Computed values

optB88-vdW predicts that GaSiS in R-3m has a heat of formation of -0.5 eV atom⁻¹. WC gives NaAlH2 in Cmcm a heat of formation of -0.1 eV atom⁻¹. r2SCAN meta-GGA gives LiCsS in P6_3/mmc a heat of formation of -1.3 eV atom⁻¹. MACE-MPA-0 (machine-learned potential) gives ordered Cd0.4Hg0.4Zn0.2S0.2Te0.8 in Cm a heat of formation of -0.4 eV atom⁻¹. BLYP predicts that Al3Ti6CN2 in Cm (remark: doubtful: it includes the strain energy of another functional's geometry) has a heat of formation of -1.1 eV atom⁻¹. HSE06 hybrid DFT gives ZnNiMg in Imma (remark: doubtful: it includes the strain energy of another functional's geometry) a heat of formation of -0.2 eV atom⁻¹. r2SCAN meta-GGA predicts that ReMo2W in P4/mmm has a heat of formation of 0.0 eV atom⁻¹. PET-MAD-S 1.6 (machine-learned potential) predicts that SrLaAu2Sb2 in P-3m1 has a heat of formation of -1.0 eV atom⁻¹. DFT (PBEsol) predicts that GaV5 in Cmmm has a heat of formation of -0.1 eV atom⁻¹. r2SCAN-L gives CuSiAsSe in R3m (remark: doubtful: it includes the strain energy of another functional's geometry) a heat of formation of -0.2 eV atom⁻¹. MACE-MPA-0 (machine-learned potential) predicts that VCu2LiS3Se in Cm has a heat of formation of -0.7 eV atom⁻¹. DFT (PBEsol) gives AgRuO4 in I-4 a heat of formation of -0.5 eV atom⁻¹.